Computed values

rVV10 gives rhombohedral Sb2Te3 (space group R-3m) (-0.8% uniaxial strain along [1-100]) a frequency of the lowest Γ-point optical mode (negative values denote imaginary frequencies) of 45.52 cm^-1. DFT-PBEsol gives K2CaZn2Te4 (space group C2/m) (on the lattice of K2CaCd2Te4) a frequency of the lowest Γ-point optical mode (negative values denote imaginary frequencies) of 41.92 cm^-1. DFT-r2SCAN gives tetragonal Au2PtZn3 (space group No. 123) (at the lattice parameters of NiAu2Zn3) a frequency of the lowest Γ-point optical mode (negative values denote imaginary frequencies) of 60.91 cm^-1. PET-OMAD-S (machine-learned potential) predicts that monoclinic RuTaW2 (space group No. 6) has a frequency of the lowest Γ-point optical mode (negative values denote imaginary frequencies) of 109.8 cm^-1. MACE-MPA-0 (machine-learned potential) predicts that SrAu2In5 (space group C2/m) has a frequency of the lowest Γ-point optical mode (negative values denote imaginary frequencies) of 31.92 cm^-1. DFT-HSE06 gives hexagonal Pt6VW (space group No. 187) a frequency of the lowest Γ-point optical mode (negative values denote imaginary frequencies) of 57.79 cm^-1. DFT-PBEsol predicts that tetragonal AgGa4InS4Se4 (space group No. 111) has a frequency of the lowest Γ-point optical mode (negative values denote imaginary frequencies) of 39.88 cm^-1. PET-OMAD-S (machine-learned potential) predicts that orthorhombic AsNNbTa (space group No. 25) has a frequency of the lowest Γ-point optical mode (negative values denote imaginary frequencies) of 74.82 cm^-1.